Simulation summary

Y2RhAuAl4 in Amm2; DFT (r2SCAN); L* value: 78; a* value: 0.00; yellowness (b*): 5; CIE 1976 a,b chroma: 5
LaPd2Sn2 in P21/m; DFT (r2SCAN); L* value: 77; a* value: -1; yellowness (b*): 21; CIE 1976 a,b chroma: 21
La5Sn3O in P63/mcm; DFT (r2SCAN); L* value: 74; a* value: -5; yellowness (b*): 4; CIE 1976 a,b chroma: 6
V2CrFe in P4/mmm; DFT (r2SCAN); L* value: 79; a* value: 0.00; yellowness (b*): -1; CIE 1976 a,b chroma: 1
Ca4Ni3Bi8 in P-4m2; r²SCAN+rVV10; L* value: 80; a* value: 5; yellowness (b*): 12; CIE 1976 a,b chroma: 13
NbPd6Cu5 in Cmmm; DFT (r2SCAN); L* value: 85; a* value: -2; yellowness (b*): 2; CIE 1976 a,b chroma: 3
Sc5IrZn4 in P4/mmm; DFT (r2SCAN); L* value: 74; a* value: 1; yellowness (b*): 4; CIE 1976 a,b chroma: 4
Y3RuAl3Sn2 in P-62m; DFT (r2SCAN); L* value: 73; a* value: 2; yellowness (b*): -5; CIE 1976 a,b chroma: 6
TiCo4Al in F-43m; DFT (r2SCAN); L* value: 80; a* value: 4; yellowness (b*): -1; CIE 1976 a,b chroma: 4
Au2AgAl in Imm2; DFT (r2SCAN); L* value: 87; a* value: 1; yellowness (b*): 8; CIE 1976 a,b chroma: 8
SrEuMnO4 in I4mm; r²SCAN+U; L* value: 40; a* value: 6; yellowness (b*): -3; CIE 1976 a,b chroma: 6
MoCr in Imma; DFT (r2SCAN); L* value: 83; a* value: 1; yellowness (b*): 3; CIE 1976 a,b chroma: 3
Li6Ag5Zn in C2/m; DFT (r2SCAN); L* value: 93; a* value: 1; yellowness (b*): 2; CIE 1976 a,b chroma: 2
TaV2W2 in R-3m; DFT (r2SCAN); L* value: 81; a* value: 0.00; yellowness (b*): 4; CIE 1976 a,b chroma: 4
YSc2N in R-3m; DFT (r2SCAN); L* value: 70; a* value: 7; yellowness (b*): 7; CIE 1976 a,b chroma: 10
MgCo4B4 in P42/nmc; DFT (r2SCAN); L* value: 80; a* value: 0.00; yellowness (b*): 0.00; CIE 1976 a,b chroma: 0.00
Zr2PdGa in Amm2; DFT (r2SCAN); L* value: 77; a* value: 0.00; yellowness (b*): 6; CIE 1976 a,b chroma: 6
MnPd2Ag in P4/mmm; DFT (r2SCAN); L* value: 82; a* value: -1; yellowness (b*): -1; CIE 1976 a,b chroma: 1
Zr2CoCuGe2 in P3m1; DFT (r2SCAN); L* value: 78; a* value: 0.00; yellowness (b*): 4; CIE 1976 a,b chroma: 4
Ti5Ga2As in Amm2; DFT (r2SCAN); L* value: 77; a* value: 1; yellowness (b*): 6; CIE 1976 a,b chroma: 6
RaSrPdO2F2 in I4mm; DFT (r2SCAN); L* value: 42; a* value: -1; yellowness (b*): -9; CIE 1976 a,b chroma: 9
Pd2InSi in P21/c; DFT (r2SCAN); L* value: 79; a* value: 3; yellowness (b*): 2; CIE 1976 a,b chroma: 3
VCr5Ge2 in P-4m2; DFT (r2SCAN); L* value: 84; a* value: 0.00; yellowness (b*): 0.00; CIE 1976 a,b chroma: 0.00
Rb4Ag3Cl10 in I4/mmm; r²SCAN+rVV10; L* value: 37; a* value: 17; yellowness (b*): 38; CIE 1976 a,b chroma: 42
ErGa3 in Pm-3m; DFT (r2SCAN); L* value: 87; a* value: -2; yellowness (b*): -1; CIE 1976 a,b chroma: 2
Y5ScAu6 in Immm; DFT (r2SCAN); L* value: 70; a* value: 5; yellowness (b*): 14; CIE 1976 a,b chroma: 15
La2Rh4ZnGe3 in P-4m2; DFT (r2SCAN); L* value: 76; a* value: 0.00; yellowness (b*): 2; CIE 1976 a,b chroma: 2
TiPtCuZn in F-43m; DFT (r2SCAN); L* value: 77; a* value: -5; yellowness (b*): 10; CIE 1976 a,b chroma: 12
Mg3Ag2Al7 in R-3m; DFT (r2SCAN); L* value: 91; a* value: -1; yellowness (b*): -1; CIE 1976 a,b chroma: 1
La3YAs4 in Cmmm; r²SCAN+rVV10; L* value: 64; a* value: 3; yellowness (b*): -1; CIE 1976 a,b chroma: 3
Sr2SnSb2 in P4/mbm; r²SCAN+rVV10; L* value: 71; a* value: -3; yellowness (b*): 4; CIE 1976 a,b chroma: 5
Ba4PI2Br in P2/m; r²SCAN+rVV10; L* value: 37; a* value: -16; yellowness (b*): -11; CIE 1976 a,b chroma: 19